Simulation summary

| Compound | Symmetry | Functional | Result |
|---|---|---|---|
| CsAs4O6I | P6/mmm, #191 | HSE06+D3 | heat of formation -1.34 eV atom⁻¹ |
| CsAs4O6F | P6/mmm, #191 | HSE06 | calculated Eg 4.71 eV |